C diffusion along the Σ7 (0001) twist grain boundary in hcp Ru by RPBE (remark: the same calculation in r2SCAN missed its lab check) => activation energy for diffusion along [3-1-20] (including any defect formation energy) 1.77 eV, activation energy for diffusion along [-15-40] (including any defect formation energy) 1.77 eV, activation energy difference relative to bulk diffusion, along the easiest direction 0.37 eV, Q_gb − Q_v + E_seg (minimum over directions, E_seg < 0 for segregation) -0.84 eV